| compound | space group | system | functional | result |
|---|---|---|---|---|
| HfZrN | Cmmm | - | PBEsol | longest distance from N to its first shell of neighbours 2.251 Å |
| calcium bromide chloride (CaBrCl) | P2/m | (001) biaxial strain, ε∥ = +2.4%, ε⊥ = 0 | rSCAN | mean electron mass 0.51 electron masses |